When tetragonal SnNi6Te2 in I4mm is calculated with r2SCAN+SOC, the DOS near EF (about ±0.2 eV) is 0.603 states/eV per atom.
We ran r2SCAN+SOC on the orthorhombic Pd4InSb3 (0 1 0) surface in Imm2 (5.6 Å thick film) (remark: doubtful) and found that its DOS near EF (about ±0.2 eV) is 0.851 states/eV per atom.
When the orthorhombic Y3GeTe2 (1 0 0) surface in Immm (6.3 Å thick film) is calculated with r2SCAN, the DOS near EF (about ±0.2 eV) is 0.664 states/eV per atom.
We ran SOGGA on GdBi in Fm-3m (remark: doubtful: the average over energy may be far from the value at the Fermi level itself, and can even change the other way) and found that its DOS near EF (about ±0.2 eV) is 0.177 states/eV per atom and its DOS spin polarization near EF is -0.63 %.